compound & symmetry & system & theory & result \\
\hline
Zr₃Ti₃Au₂ & No. 25 & V_Au× (site 1 of 2), 32-atom cell & r²SCAN & DOS near E_F (about ±0.4 eV) 1.063 states/eV per atom \\
Sr2AgSn5 & I4mm & - & r2SCAN+SOC & DOS near E_F (about ±0.4 eV) 0.377 states/eV per atom \\
YSc₂InN & No. 10 & - & optB88-vdW & DOS near E_F (about ±0.4 eV) 0.485 states/eV per atom \\
InAu₂Sb & No. 187 & - & r²SCAN & DOS near E_F (about ±0.4 eV) 0.341 states/eV per atom \\
1T-NbS2 & P-3m1 & - & HSE06+D3(BJ) & DOS near E_F (about ±0.4 eV) 0.401 states/eV per atom \\
MoMnGaC & No. 186 & N_C, 1 in 8 & GGA-PBEsol & DOS near E_F (about ±0.4 eV) 0.536 states/eV per atom; near-E_F spin polarization -29.19 %; net spin magnetization integrated over the cell 14.29 μB; max. atomic spin moment m_s 1.707 μB \\
CaPd₄P₂ & No. 136 & La_Ca, 12.5% La & GGA-PBEsol & DOS near E_F (about ±0.4 eV) 0.523 states/eV per atom \\
CaPtGeSi₂ & No. 107 & Pb_Ge, 1 in 9 & r2SCAN+SOC & DOS near E_F (about ±0.4 eV) 0.268 states/eV per atom \\